r2SCAN+rVV10 run on V3Si4O10F2 [C2/m] finished: bulk modulus = 56 GPa
r2SCAN+rVV10 run on Zn3NiS5 [P21, #4] finished: formation energy = -0.72 eV/atom
r2SCAN+U run on CuMgV2O6 [P-1, #2] finished: density = 4.77 g/cm³, energy above competing phases = 43 meV/atom
DFT (r2SCAN) run on Mn3Pd2Zn [C2/m, #12] finished: largest atomic moment = 4.08 μB, magnetisation = 0.00 T, size of the spin polarisation at Fermi level = 0.00 %, lead of parallel spins over the best other order = -28 meV per magnetic atom
r2SCAN+rVV10 run on Cu3AsO4 [I-42m, #121], spin polarisation off finished: density = 5.79 g/cm³, cohesive energy = 4.11 eV/atom, states at Fermi level = 0.255 per eV per atom
r2SCAN+U run on Sc2V3O6 [Pnma, #62] finished: formation energy = -2.89 eV/atom
r2SCAN+rVV10 run on (NO2)Cu2F5 [C2/c, #15] finished: formation energy = -1.29 eV/atom
r2SCAN+rVV10 run on Ta2Se5 [P21/m, #11], spin polarisation off finished: formation energy = -0.82 eV/atom